Computed values

r2SCAN ΔSCF on r2SCAN+rVV10 geometries gives a surface Al atom (bonded to 5 O, and to Br of the adsorbate; 1.6 Å below the adsorbate-free surface's top heavy atom) beside reacted HBr (split into Br (on Al) and H (on O)) on hydroxylated α-Al2O3(1-102) (4.1 terminal OH/nm², 4.1 bridging OH/nm²) (adsorbate coverage of 0.82 per nm²) (remark: its lab check passed, but had no case like this; other products may be lower) an Al 2p3/2 chemical shift referenced to the substrate's own Al 2p3/2 line of 0.36 eV, an Al 2p3/2 XPS shift due to initial-state effects, measured from the substrate's own peak of 0.34 eV and an Al 2p3/2 XPS shift due to final-state effects, measured from the substrate's own peak of 0.02 eV.

r2SCAN+rVV10 with HSE06 band edges gives Pb on As's site in monoclinic As2Se3 [P21/c] (on the 4e site with 3 Se neighbours at a mean 2.43 Å) (remark: spin-orbit coupling matters here, and is left out; this method missed its lab check) a (+1/-1) CTL above the VBM of 0.45 eV and a (+1/-1) CTL below the CBM of 1.55 eV.

harmonic transition-state theory on optB88-vdW//rev-vdW-DF2 predicts that AlH(CH3)2* dissociation to Al(CH3)2* + H* on the Al/Ni termination of NiAl(110), Cp-precovered at 3.7 nm⁻² (surface cell area 1.64 nm²) (remark: the same calculation in rev-vdW-DF2 missed its lab check on clean surfaces' barriers; the layer rearranges into a higher form than its reference, and a lower one may exist) has a log10 k_fwd (s⁻¹) at 200 °C of 10.6, a log10 k_fwd (s⁻¹) at 300 °C of 11.1 and a log10 k_fwd (s⁻¹) at 400 °C of 11.5.

r²SCAN gives a Ga atom (with a share of the trapped electrons; neighbours O at 1.86, 1.91 and 1.96 Å; nearest metal In at 2.78 Å; 4.8 Å from the defect) at an O vacancy holding one H (charge -1; as H on metal; the missing O was bonded to 3 In; nearest metals In at 2.0 Å, In at 2.1 Å, In at 2.3 Å, In at 3.1 Å and In at 3.3 Å) in a-InGaZnO (In:Ga:Zn = 4:1:1) (remark: such values missed their lab check; a learned potential made the glass; metals trap two of the electrons, and in HSE06 such forms are almost never as stable as charge +1; includes a lasting rearrangement of the glass) a NQCC C_Q for Ga-71 of 16.4 MHz and a quadrupole asymmetry parameter η of 0.61.

RPBE ΔSCF on r2SCAN+rVV10 geometries predicts that a C atom (bonded to O and 2 C, and to Ti of the surface) of intact adsorbed hexafluoroacetylacetone (enol) on TiN(111), with a full layer of NH in the places of the next N (coverage 1.08 per nm²) (remark: not checked against measurements; an idealized termination; a bond of the surface opens) has a core-level C 1s binding-energy shift (relative to C bonded to O and 2 C in gaseous Hhfac, 1.31, 1.36 and 1.52 Å from its heavy neighbours, after adding the adsorbate-free surface's work function) of -6.08 eV.

PBE0-D3(BJ) on r2SCAN+rVV10 geometries gives one H2 molecule in amorphous Zr2Al2O7 (at one cell's lowest site, centred 1.21 Å from the nearest atom of the undisturbed glass, closest contact H to Al 2.09 Å) (remark: not checked against measurements; a learned potential made the glass; bonds of the glass change; for the intact gas, which may also react with the glass) an insertion energy (from the gas phase, negative when bound) of 0.43 eV.

HISS + one-dimensional multiphonon theory with HSE06 coupling gives the C-Mg pair (C_{Si}–Mg_{Si}) in 4H-SiC [#186] (first defect on the hexagonal (h) and second on the cubic (k) Si site, net magnetic moment 3 μB when the charge is +1 and 2 μB when it is 0) (remark: the spin is unsure; such values missed their lab check badly, and real capture can be far faster) a direct nonradiative multiphonon hole capture cross section at T = 300 K, initial charge state 0 of 3e-15 cm².

r2SCAN + T-matrix and Boltzmann transport gives N-site C (C_{N}) in w-AlN (1×10²⁰ cm⁻³ defects in the +5 charge state, C displaced on relaxation into an interstitial–vacancy-like pair, without phonon–carrier scattering) (remark: this method missed its lab check on dopants that give free carriers; the defect's scattering is probably a little low) an avg. phonon-defect relaxation rate 1/τ_def (f = 2 THz) of 2.8 ns⁻¹, an avg. phonon-defect relaxation rate 1/τ_def (f = 3 THz) of 17 ns⁻¹, an avg. phonon-defect relaxation rate 1/τ_def (f = 4 THz) of 72 ns⁻¹, an avg. phonon-defect relaxation rate 1/τ_def (f = 6 THz) of 400 ns⁻¹, an avg. phonon-defect relaxation rate 1/τ_def (f = 8 THz) of 300 ns⁻¹ and an avg. phonon-defect relaxation rate 1/τ_def (f = 12 THz) of 270 ns⁻¹.

r2SCAN ΔSCF on r2SCAN+rVV10 geometries predicts that a Zn atom (in HOZn; bonded to O, and to 2 O of the surface) of the adsorbed product of the step O-ZnEt* + H2O → O-Zn(OH)* + C2H6 (earlier: ZnEt2 binds at O-H and loses Et as C2H6) on OH-terminated m-HfO2(-111) (terminal OH: 2.3 nm⁻², bridging OH: 2.3 nm⁻²) (adsorbate coverage of 0.76 per nm²) (remark: its lab check passed, but had no case like this; its calibration, in a metal, may not carry over; the product may have lower forms) has a binding energy Eb of the zinc 2p3/2 level with respect to the vacuum level of the surface without adsorbates (calibrated to one measured line) of 1027.51 eV.

rev-vdW-DF2 gives N in a subsurface interstitial site of stepped Rh(211) (N adlayer at 9.9 at./nm² (7 at./cell), most weakly held atom buried at its energetically preferred site 2.15–4.3 Å down, rest of the layer still on the surface) (remark: this method missed its lab check on pure metals; metastable, as a structure with another adatom moved lies lower; reference state: metastable, as a structure with two adatoms bonded lies lower) a relative energy vs. surface N of 0.64 eV.

transition-state theory on r2SCAN+rVV10 gives the reaction Si-H* + VCl4 → Si-VCl3* + HCl (ligand exchange on a hydrogen-ended surface) on H-terminated Si(100)-(2×1) with one H per dimer atom (1.18 nm² surface cell) (remark: not checked against measurements) a log10 k (s⁻¹) for barrier crossing from the adsorbed state, 300 °C of 1.9 and a log10 k (s⁻¹) for barrier crossing from the adsorbed state, 400 °C of 3.4.

PBE0-D3(BJ) predicts that gaseous [IrCl(PF3)2]2 has a r_min(Ir–Cl), centre to ligand of 2.379 Å, a maximum Ir-Cl distance between the central atom and its ligands of 2.390 Å, an Ir-P bond length (central atom to ligand) of 2.127 Å, an IAO charge on the central Ir of -0.10 e, a q_Bader(Ir), central atom of 0.10 e and a M–M distance, where M is the central atom of 3.029 Å.

HSE06//r2SCAN+rVV10 gives the reaction HF(g) → HF(surface, split or whole) on initially bare hexagonal La2O3(0001), after adsorbing 3.3 HF per nm² (1.20 nm² cell) (remark: not checked against measurements; a rebuilt layer, which a real surface needn't reach) an integral reaction energy at this coverage, averaged from zero coverage of -2.42 eV and an average ΔE of reaction over the coverage range from 1.7 per nm² to the present coverage of -3.11 eV.

ωB97X-D3(BJ) predicts that gaseous Mo(SiH2ClNC(CH3)3)((CH3)3CN)Cl3 has a molecular dipole moment of 4.31 D.

rev-vdW-DF2//r2SCAN+rVV10 gives the reaction Cu* + Cl* + H2O(g) → Cu(OH)* + HCl(g) at a top Cu atom (originally bonded to 3 Cl) on CuCl (110) surface (1.60 nm² surface cell) (remark: not checked against measurements; the whole slab distorted, so it may not be the real surface) a reaction energy for uptake of the ligand of 0.86 eV.

r²SCAN gives a Zn atom (bonded to 4 O; 3.31 Å from the defect) at an O vacancy with one H 2.1 Å away (charge -1; as H on metal; the missing O was bonded to 1 Ga and 2 Zn; the metals nearest to the vacant site are Ga at 1.4 Å, Zn at 1.7 Å, Zn at 1.7 Å, Zn at 2.9 Å and Ga at 3.2 Å) in amorphous Ga-Zn oxide (Ga:Zn = 1:5) (remark: such values missed their lab check; a learned potential made the glass; metals trap two of the electrons, and in HSE06 such forms are almost never as stable as charge +1) a ⁶⁷Zn quadrupole coupling C_Q (eQV_zz/h) of 8.6 MHz and a quadrupole asymmetry parameter η of 0.86.